{"compound": "VTi2C", "space_group": "P6_3/mmc", "system": "neutral vacancy on the carbon sublattice, 32-atom supercell", "method": "r²SCAN", "mean outward shift of the defect site's first shell of neighbours [Å]": 0.059}
{"compound": "Sr2PAt", "space_group": "R-3m", "system": "neutral antisite astatine on the strontium sublattice, 28-atom supercell", "method": "r²SCAN", "mean outward shift of the defect site's first shell of neighbours [Å]": 0.247, "largest shift of a host atom [Å]": 0.254}
{"compound": "GaZnCu2Y4", "space_group": "R-3m", "system": "neutral vacancy on the yttrium sublattice (next to 4 Cu, 3 Ga and 1 Zn), 32-atom supercell", "method": "r²SCAN", "mean outward shift of the defect site's first shell of neighbours [Å]": 0.119, "largest shift of a host atom [Å]": 0.230}
{"compound": "martensitic SnCo2Nb", "system": "neutral vacancy on the niobium sublattice (14-fold site), 32-atom supercell", "method": "PBEsol", "mean outward shift of the defect site's first shell of neighbours [Å]": 0.040, "largest shift of a host atom [Å]": 0.512}